Computed values

r²SCAN+rVV10 gives trigonal Pd2SnSe3 [#164] a bulk modulus of 68 GPa.

r2SCAN meta-GGA gives a (11-20)-oriented surface of rhombohedral Ta2Nb3Mo2 [#166] a surface energy of 2.56 J/m².